Computed values

1. 2H-SiC in P63mc: TPSSh computed widest gap near the Fermi level 2.874 eV, computed gap between filled and empty levels 2.874 eV; vs lab value: band gap = 3.33 eV (2H, indirect, exciton gap)
2. RbAgS3(001) surface in #15, thickness t = 14.0 Å: DFT-LDA ionization energy 4.53 eV